Computed values

Task: estimate the rev-vdW-DF2 result for CH2OH adsorbed on Rh(211) precovered with 1.7 (EtCp) per nm² (1.78 nm² cell).
Answer: smallest bond length between C of the adsorbate and Rh of the surface 2.04 Å, smallest bond length between O of the adsorbate and Rh of the surface 2.26 Å, internal C-H bond length of the adsorbate 1.10 Å, internal C-O bond length of the adsorbate 1.45 Å and internal O-H bond length of the adsorbate 0.99 Å